{"formula": "tetragonal Co1 Ir1 Pt8", "sg": "P4/m", "xc": "OFR2", "enthalpy of formation [eV atom⁻¹]": -0.01}
{"formula": "Hf2SnSe6", "sg": "P-3m1", "xc": "r2SCAN+D3(BJ)", "enthalpy of formation [eV atom⁻¹]": -1.18}
{"formula": "trigonal Al3 B2 Ga1 Sb6", "sg": "P3m1", "xc": "LDA", "remark": "doubtful: it includes the strain energy of another functional's geometry", "enthalpy of formation [eV atom⁻¹]": 0.18}
{"formula": "orthorhombic Br3 Cs4 I1", "sg": "Cmmm", "xc": "GAM", "remark": "doubtful: it includes the strain energy of another functional's geometry", "enthalpy of formation [eV atom⁻¹]": -1.76}
{"formula": "trigonal Mg1 Se2 Sn2 Te1", "sg": "P3m1", "xc": "optB86b-vdW", "remark": "doubtful: it includes the strain energy of another functional's geometry", "enthalpy of formation [eV atom⁻¹]": -0.63}
{"formula": "trigonal Al1 As1 Ga2 N2", "sg": "P3m1", "xc": "SCAN", "remark": "doubtful: it includes the strain energy of another functional's geometry", "enthalpy of formation [eV atom⁻¹]": -0.44}
{"formula": "tetragonal Cd1 Ge1 N2", "sg": "I-4m2", "xc": "rev-vdW-DF2", "enthalpy of formation [eV atom⁻¹]": 0.75}
{"formula": "tetragonal Cd1 P1 Rb1", "sg": "P4/nmm", "xc": "TM", "enthalpy of formation [eV atom⁻¹]": -0.36}